Calculated properties

Crystal; Case; Theory; Remark; Carbon 1s ionisation energy referred to the adsorbate-free surface's vacuum level after calibration against a single measured line [eV]
amorphous SiO2 surface at a coverage of 4.1 OH per nm²; "C atom (in C3H9HfNO; bonded to 3 H and N) of the adsorbed product of the step (O)2Hf(NEtMe)2* + H2O → (O)2Hf(NEtMe)(OH)* + HNEtMe (earlier: Hf(NEtMe)4 binds at O-H and loses NEtMe as HNEtMe, then the grafted group loses NEtMe as HNEtMe to another O-H), adsorption density 0.69 nm⁻²"; PBEsol ΔSCF on r2SCAN+rVV10 geometries; "its lab check passed, but had no case like this; one small patch, and a learned potential made the glass; the surface is metastable, as it has a lower form; the product may have lower forms"; 290.88